First-principles data

- intermetallic RuIr5Ga4 (space group P4/mmm, no. 123): r²SCAN incompressibility 261 GPa
- intermetallic Pd6In5Ga (space group Cmmm, no. 65): r²SCAN incompressibility 130 GPa
- Pt2Se3 (platinum selenide) (space group R-3m, no. 166): r2SCAN+rVV10 incompressibility 59 GPa
- SrGaGe (strontium gallium germanide) (space group P63/mmc, no. 194): r²SCAN incompressibility 51 GPa
- WNi2Si3 (tungsten nickel silicide) (space group Pmc21, no. 26): r²SCAN incompressibility 200 GPa
- intermetallic Co3Ga4 (space group R-3m, no. 166): r²SCAN incompressibility 143 GPa
- Ca2SnS4 (calcium tin sulfide) (space group Pbam, no. 55): r²SCAN incompressibility 61 GPa
- intermetallic Sr13Ca2 (space group P-1, no. 2): r²SCAN incompressibility 12 GPa
- Ca2In3Si2 (calcium indium silicide) (space group C2/m, no. 12): r²SCAN incompressibility 49 GPa
- intermetallic SrNiCuAl5 (space group Imm2, no. 44): r²SCAN incompressibility 84 GPa
- Sr3LaTi2O8 (strontium lanthanum titanium oxide) (space group P1, no. 1): r2SCAN+U incompressibility 131 GPa
- Sc3TiC2Se2 (space group P3m1, no. 156): r²SCAN incompressibility 134 GPa
- intermetallic Ti5MnCo6 (space group Cmmm, no. 65): r²SCAN incompressibility 163 GPa
- MnFeN2 (manganese iron nitride) (space group I-42d, no. 122): r²SCAN incompressibility 165 GPa
- Sr3Ge2B6O16 (space group P-1, no. 2): r²SCAN incompressibility 92 GPa
- intermetallic Ba4Au3In (space group Pmm2, no. 25): r²SCAN incompressibility 29 GPa
- BaSc2(P2O7)2 (space group P-1, no. 2): r²SCAN incompressibility 47 GPa
- Zr3SnB (zirconium tin boride) (space group Cmcm, no. 63): r²SCAN incompressibility 121 GPa
- monoclinic TmNiO3: r2SCAN+U incompressibility 203 GPa
- intermetallic Ag2Au8Al (space group C2/m, no. 12): r²SCAN incompressibility 141 GPa
- intermetallic ScPdAg2 (space group Pmmn, no. 59): r²SCAN incompressibility 116 GPa
- intermetallic SrYRh2Zn (space group Imm2, no. 44): r²SCAN incompressibility 88 GPa
- Ag2RuO2F4 (space group C2/m): r2SCAN+rVV10 incompressibility 28 GPa
- In2GeTe (space group I-42d): r2SCAN+rVV10 incompressibility 45 GPa